First-principles data

compound	space group	system	functional	remark	result
a free-standing (101) film of 6 cation layers cut from tetragonal (P42/nmc) HfO2	-	indexed on a 3.6 × 3.6 × 5.2 Å cell, with 2 H2O taken up on each face, doped with 2 La for Hf and 1 O vacancy per 45 Å² cell, dopants in the middle layers	r2SCAN+rVV10	not checked against measurements; the doped film is only metastable; sensitive to the arrangement of H; the k-mesh can miss a band edge	IE at the face with the higher vacuum level in the undoped film 6.37 eV; ionization energy of the face with the lower pre-doping vacuum level 6.93 eV; electron affinity at the face with the higher vacuum level before doping 2.18 eV; χ, face with the lower vacuum level pre-doping 2.74 eV; calculated energy band gap (counting any surface states) 4.19 eV
Al(dmap)Cl adsorbed on Al-terminated Ni2Al3(10-11)	-	dmap: 1-dimethylamino-2-propoxide	RPBE//rev-vdW-DF2	the same calculation in rev-vdW-DF2 missed its lab check	E$_f$ relative to solid Al and gas-phase CH$_4$, H$_2$O, NH$_3$, HCl and H$_2$ molecules 2.65 eV
m-ZrO$_2$	-	scandium replacing zirconium complexed with a hydrogen interstitial defect, charge -1, spin 1/2, about C1 symmetry, nucleus: Zr with 7 O at 2.13 to 2.26 Å, with the most spin	DD-PBE0 on HSE06 geometries	not checked against measurements; this charge is never the stable one	quadrupole interaction constant eQV_zz/h for zirconium-91 -28.4 MHz
amorphous HfO$_2$/monolayer MoS$_2$ stack	-	O atom (bonded to 4 Hf at 2.09 to 2.39 Å; 4.6 Å from the defect's centre; 5.1 Å into the amorphous HfO2 from the other interface) at an O vacancy (charge +2; 4.2 Å into the amorphous HfO2 from the interface) in a stack	PBEsol ΔSCF on HSE06+D3(BJ) geometries	atoms' shifts narrowly missed their lab check; one small model of the interface	O 1s BE shift vs. the same atom without the defect 0.47 eV; O 1s chemical shift due to initial-state effects, relative to the same atom in the defect-free system 0.62 eV; final-state contribution to the O 1s core-level shift relative to the same atom without the defect -0.15 eV
bare NiAl(110) surface	-	ordered monolayer of the carboxylic acid C13H26O2 (R-COOH → RCOO* + ½ H2, R = dodecyl)	BEEF-vdW on rev-vdW-DF2 geometries	not checked against measurements; a small difference, which magnifies errors	differential reaction energy per molecule from 3.46 to 4.33 molecules/nm² (negative = favorable) -2.3 eV
Ta(CH$_3$)(NH)Cl$_2$* → Ta(CH$_3$)Cl$_2$* + NH* on the N-terminated ε-TaN(10$\bar{1}$1) surface	-	-	harmonic transition-state theory on RPBE//rev-vdW-DF2	the saddle has no imaginary mode on a rigid slab; the barrier may be far too high, as the path may not begin at the reactant's lowest pose	log10 of the forward rate constant in s⁻¹ at 200 °C 1.9; log10 of the forward rate constant in s⁻¹ at 300 °C 3.7; log10 of the forward rate constant in s⁻¹ at 400 °C 5.0; log10(k$_{rev}$/s⁻¹) at 300 °C, per site at unit coverages 4.2
bare (110) surface of GaAs	-	etch step *AsH2 + *AsH → *As + AsH3(g) (AsH3 forming from AsH2 and a neighbouring AsH; once the site has reacted with 3 HF), 1.35 nm² cell	r2SCAN+rVV10	the initial surface may have a lower form; the product's form varies between like surfaces; the reference surface relaxed to a lower form	ZPVE correction to the reaction energy with the products desorbed and separated -0.07 eV
aqueous oxidation of the Si-Si bond of Si(OH)3-Si(OH)3 (a cluster model of silicon) by peracetic acid	-	3 further explicit waters, etchant at 1 mol/L, multistep oxidation	LC-ωPBE-D3(BJ)/SMD//B3LYP-D4	this method missed its lab check	Gibbs free energy of activation ΔG‡ at 25 °C for the greatest climb from the reactants or any previously reached minimum 97.0 kJ mol⁻¹; log10 k (Eyring, per bond, k in s⁻¹, 25 °C, 1 M etchant) -4.2
clean InP(110) with adsorbed GeH$_4$	-	coverage 0.68 per nm², intact	HSE06-D3//r2SCAN+rVV10	the same calculation in r2SCAN+rVV10 missed its lab check	adsorption energy (negative if bound) -0.47 eV
alpha-quartz SiO$_2$	P3$_2$21, No. 154	phosphorus replacing silicon complexed with sulfur replacing oxygen, charge 0, spin 1/2, about C1 symmetry, nucleus: O with 1 P at 1.59 Å and 1 Si at 1.63 Å, 1.59 Å from the atom with the most spin	r2SCAN on HSE06 geometries	this charge is never the stable one	quadrupolar coupling constant χ of oxygen-17 -7.45 MHz; net spin within the atom's Voronoi cell 0.013 electrons
OH⁻-induced cleavage of the Si-C bond of SiF$_3$-CH$_2$Cl in water (cluster model of an as-deposited or plasma-treated low-k film)	-	3 further explicit waters, etchant at 1 mol/L, associative path	ωB97M-V/C-PCM//B3LYP-D4	this method missed its lab check	Gibbs free energy of activation ΔG‡ at 25 °C for the greatest climb from the reactants or any previously reached minimum 119.6 kJ mol⁻¹; log10 k (Eyring, per bond, k in s⁻¹, 25 °C, 1 M etchant) -8.2
slab model of the orthorhombic Pca21 HfO$_2$ (011) surface (free-standing, 8 cation layers)	-	polar axis c, 1×2 cell, with 1 × (OH⁻ added on the positive face and H⁺ added on the negative face) per 74 Å² cell	r2SCAN+rVV10	not checked against measurements	(d_1,2 − d$_{bulk}$)/d$_{bulk}$ for cation planes numbered from the +P face -27.1 %; (d_2,3 − d$_{bulk}$)/d$_{bulk}$ for cation planes numbered from the +P face 19.1 %; (d_3,4 − d$_{bulk}$)/d$_{bulk}$ for cation planes numbered from the +P face -7.7 %; (d_4,5 − d$_{bulk}$)/d$_{bulk}$ for cation planes numbered from the +P face 5.2 %; (d_5,6 − d$_{bulk}$)/d$_{bulk}$ for cation planes numbered from the +P face -1.3 %; (d_6,7 − d$_{bulk}$)/d$_{bulk}$ for cation planes numbered from the +P face 8.9 %
cyclo[C(CH$_2$)CHCHCHCH] surface species on iridium (100)	-	-	rev-vdW-DF2	this method missed its lab check on binding energies	Gibbs free energy change on adsorption (harmonic) at 200 °C and 10 Pa -2.89 eV; Gibbs free energy change on adsorption (harmonic) at 300 °C and 10 Pa -2.60 eV; Gibbs free energy change on adsorption (harmonic) at 400 °C and 10 Pa -2.30 eV
4H-SiC	-	silicon monovacancy complexed with a fluorine interstitial defect, on the hexagonal site of Si, net spin 1 μB at charge 0 and 2 μB at charge -1	HISS	the spin is unsure; may be a broken-symmetry spin state; this method missed its lab check	acceptor ionization energy (-/0) 2.34 eV; E$_{CBM}$ - E(-/0) 1.34 eV
cubic In$_2$O$_3$	-	gallium replacing indium complexed with an indium monovacancy, on the In site with 6 O neighbours at a mean 2.19 Å and the In site with 6 O neighbours at a mean 2.19 Å, net spin 1 μB at charge 0 and 0 μB at charge -1	r2SCAN meta-GGA	-	mass-weighted displacement ΔQ between charge states 0 and -1 3.28 amu^½ Å; maximum atomic displacement between charge states 0 and -1 0.14 Å
bare GaN(10-10)	-	F atom (bonded to Si, and to Ga of the surface; F-Si 1.92 Å, F-surface Ga 1.92 Å) of intact adsorbed SiF4, coverage 1.01 per nm²	r2SCAN ΔSCF on r2SCAN+rVV10 geometries	its lab check passed, but had no case like this; partly dissociated, with a bond stretched by over 18%	E$_B$(F 1s) (adsorbate-free surface E$_{vac}$ = 0, calibrated to one experimental line) 690.61 eV